With r²SCAN, we obtain for a (013)-oriented surface of Mn₂Fe₂PS₃ (Amm2) a work function of 5.1 eV.